Calculated properties

hybrid DFT (HSE06) run on AlAu2NaF6 (space group R-3), in the NaAg2AlF6 lattice finished: calculated bandgap = 2.4 eV
r2SCAN+rVV10 run on LuLaCN2O2 (space group P3m1) finished: calculated bandgap = 4.1 eV
DFT-PBEsol run on V8Au (space group I4/mmm), -2% biaxial strain in the (001) plane finished: calculated bandgap = 0.0 eV
hybrid DFT (HSE06) run on Ga2Se3 (space group Pnma) finished: calculated bandgap = 2.1 eV [lab value: Ga2Se3 (phase not stated): band gap 1.9 eV]
r2SCAN0 run on AgNa3F3Br (space group Pm-3m) finished: calculated bandgap = 4.8 eV
DFT (LDA) run on Sn2ZnCoO6 (space group R3) finished: calculated bandgap = 0.0 eV
MN12-SX run on Au2Cs3I (space group Immm), under uniaxial strain of -2% in the [001] direction finished: calculated bandgap = 2.8 eV
vdW-DF-cx run on LiZrRuAs (space group F-43m) finished: calculated bandgap = 0.5 eV
vdW-DF-C09 run on Ni2PdGe4 (space group R-3m) finished: calculated bandgap = 0.0 eV
hybrid DFT (HSE06) run on BaCaO2 (space group P4/mmm) finished: calculated bandgap = 3.4 eV
MVS run on PtCoNi2Si2 (space group P4mm) finished: calculated bandgap = 0.0 eV
r2SCANh run on InGaPAs (space group P3m1), +0.8% biaxial strain in the (10-10) plane finished: calculated bandgap = 0.8 eV
DFT-PBEsol run on TiAg2Rb2Se4 (space group C222), in the K2Ag2TiSe4 lattice finished: calculated bandgap = 1.3 eV
HISS run on RuZr5 (space group Cmmm), in the Nb5Ru lattice finished: calculated bandgap = 0.0 eV
rVV10 run on Sr2Cu2HfSe5 (space group C2/m) (remark: doubtful: the gap is so narrow that the bands may be crossed or inverted) finished: calculated bandgap = 0.0 eV
B3PW91 run on GeBi4Te7 (space group P-3m1), [1-100], [0001] shear strain component = +4.5% finished: calculated bandgap = 1.3 eV [lab value: unstrained GeBi4Te7 (P-3m1): band gap 0.22 eV (0 K)]